Computed values

RPBE//r2SCAN+rVV10 run on α-cristobalite SiO2(101) with 4.9 Q3 silanols (single Si-OH) per nm², reaction O-As(OEt)2* + Sb(SiMe3)3 → O-As(OEt)(Sb(SiMe3)2)* + SiMe3(OEt) (ligand swap with a co-reactant; following O-H* + As(OEt)3 → O-As(OEt)2* + EtOH; the grafted As is bonded to one O of the surface), 1.63 nm² cell (remark: not checked against measurements) finished: activation energy from the adsorbed state = 2.33 eV, transition-state energy relative to the separated reactants = 2.57 eV, reverse activation energy from the adsorbed products = 2.61 eV, overall activation energy, largest rise from any state to a later one, with desorption included = 2.57 eV